{"compound": "apatite-type pentastrontium chloride tris(phosphate)", "method": "r2SCAN+U ΔSCF", "Stokes shift ΔS of Eu²⁺ [eV]": 0.28}